Calculated properties

gaseous P(NH2)(OtBu)2, name: aminobis(tert-butoxy)phosphine / ωB97X-D3(BJ) / Hirshfeld charge on the P atom 0.26 e / Hirshfeld charge on the amido ligand -0.04 e / Hirshfeld charge on each tert-butoxo ligand -0.11 e